Calculations on cubic LiYRhP (space group F-43m) with PET-MAD-S 1.6 (machine-learned potential) yield a longitudinal speed of sound in a polycrystal of 4.757 km/s, a transverse speed of sound in a polycrystal of 1.249 km/s and an elastic Debye temperature of 168.7 K.
Calculations on monoclinic La2ScIn3Te6 (space group Cm) with PBEsol yield a shear modulus (Hill average) of 14.48 GPa, a Young's modulus (Hill average) of 37.62 GPa, a highest zone-centre vibration of the computed cell of 189.7 cm⁻¹, an energy of mixing from ScInTe2 and LaInTe2 in the R3m structure of 12.92 meV/atom, a Poisson's ratio (Hill average) of 0.299 and a longitudinal speed of sound in a polycrystal of 2.922 km/s.
With LDA, we obtain for trigonal Ca2FeO3 (space group P-3m1) a calculated band gap of 0.00 eV.
With HSE12, we obtain for tetragonal CaMgGa3 (space group I-4m2) a lowest optical phonon at the zone centre (negative if imaginary) of 95.27 cm⁻¹.
With r²SCAN, we obtain for monoclinic CaLaCoCu (space group C2) a density of states within about 0.4 eV of the Fermi level of 0.734 states/eV per atom.
With r²SCAN, we obtain for orthorhombic Ga2AlAsSb2 (space group Imm2) a formation energy of -0.32 eV per atom.
Calculations on L12 PtPd3 (space group Pm-3m) with rSCAN yield a density of states within about 0.2 eV of the Fermi level of 1.906 states/eV per atom and a mean Fermi velocity of 2.727 10⁵ m/s.
Calculations on tetragonal AlB2N3 (space group P-4m2) (at 4.5 GPa) with PET-OMat-S (machine-learned potential) yield a volume of 7.2 Å³ per atom.
Calculations on rhombohedral HgZn4S2Se3 (space group R3m) with PBEsol yield a lowest optical phonon at the zone centre (negative if imaginary) of 26.12 cm⁻¹.
Calculations on orthorhombic Ti2TaAl3 (space group Cmmm) with OFR2 yield a density of states within about 0.2 eV of the Fermi level of 0.634 states/eV per atom.
With r²SCAN, we obtain for rhombohedral Sr2CuAl (space group R3m) (on the lattice of Sr2PtAl) (remark: without LO-TO splitting) a highest zone-center phonon of 264 cm⁻¹.
Calculations on tetragonal Ag2Rh5 (space group I4/mmm) (+3% uniaxial strain along [001]) with PET-OMat-S (machine-learned potential) (remark: without LO-TO splitting) yield a highest zone-center phonon of 213 cm⁻¹.